DFT results

[DFT (PBEsol)] GeS₂ (I4̄2d, no. 122), [001] axis strained uniaxially by +3%: energy relative to the unstrained cell = 0.934 meV/atom, uniaxial stress, positive in tension = 0.433 GPa
[PET-OMAD-S (machine-learned potential)] Nb₄Ga₃ (P6/mmm, no. 191), [11̄00] axis strained uniaxially by -0.5%: energy relative to the unstrained cell = 0.233 meV/atom, uniaxial stress, positive in tension = -0.906 GPa
[rev-vdW-DF2] CN₆O (Pnma, no. 62), (001) plane strained biaxially by +2.25%, remaining dimensions unchanged (remark: doubtful: the pseudopotential, basis or grid may have caused an error): energy relative to the unstrained cell = 0.198 meV/atom, mean in-plane stress, positive in tension = 0.491 GPa
[r2SCAN meta-GGA] CaNb₂S₆ (C2/m, no. 12), [100] axis strained uniaxially by -3%: energy relative to the unstrained cell = 3.305 meV/atom, uniaxial stress, positive in tension = -1.341 GPa
[MACE-MPA-0 (machine-learned potential)] rutile SnO2 (P42/mnm), -2.25% biaxial strain in the (100) plane, other dimensions held: energy relative to the unstrained cell = 17.34 meV/atom, mean in-plane stress, positive in tension = -10.26 GPa
[MACE-MPA-0 (machine-learned potential)] As₄S₃Te₃, two-dimensional structure, -1.5% in-plane biaxial strain: energy relative to the unstrained cell = 1.721 meV/atom, mean in-plane stress, positive in tension = -0.694 N/m
[PET-OMat-S+D3(BJ) (machine-learned potential)] MoS₂ (P6̄m2, no. 187), (0001) biaxial strain, ε = +3%: energy relative to the unstrained cell = 24.93 meV/atom, mean in-plane stress, positive in tension = 7.148 GPa
[DFT (PBEsol)] Ti3InN (Pm-3m), +1% biaxial strain in the (001) plane: energy relative to the unstrained cell = 0.283 meV/atom, mean in-plane stress, positive in tension = 1.022 GPa
[r2SCAN meta-GGA] HgAl₂Po₄ (I4̄, no. 82), (001) biaxial strain, ε = +1%: energy relative to the unstrained cell = 0.643 meV/atom, mean in-plane stress, positive in tension = 0.309 GPa
[PET-OMAD-S (machine-learned potential)] Sc₃InAl₂N₆ (Amm2, no. 38), under uniaxial strain of +2.4% in the [010] direction, other dimensions fixed: energy relative to the unstrained cell = 6.028 meV/atom, uniaxial stress, positive in tension = 7.185 GPa
[DFT (PBEsol)] SrAg₂SnS₃Se (P1, no. 1), [010] axis strained uniaxially by +1.5%: energy relative to the unstrained cell = 0.506 meV/atom, uniaxial stress, positive in tension = 0.478 GPa
[r2SCAN meta-GGA] Lu₃InC (Pm3̄m, no. 221), (110) biaxial strain, ε = +1.6% (remark: doubtful): energy relative to the unstrained cell = 6.898 meV/atom
[DFT-LDA] Cs2InBiI6 (Fm-3m), +3% biaxial strain in the (111) plane: energy relative to the unstrained cell = 4.227 meV/atom, mean in-plane stress, positive in tension = 0.494 GPa
[PET-OMAD-S (machine-learned potential)] BaSrCuP₂ (Cmc2₁, no. 36), (001) plane strained biaxially by +2%, remaining dimensions unchanged: energy relative to the unstrained cell = 6.838 meV/atom, mean in-plane stress, positive in tension = 1.971 GPa
[MACE-MPA-0 (machine-learned potential)] VNiSi (Pnma), +2.4% uniaxial strain along [001], other dimensions held: energy relative to the unstrained cell = 6.425 meV/atom, uniaxial stress, positive in tension = 6.843 GPa
[DFT (PBEsol)] rock-salt CdS, (111) plane strained biaxially by +3.6%, remaining dimensions unchanged: energy relative to the unstrained cell = 27.91 meV/atom, mean in-plane stress, positive in tension = 5.811 GPa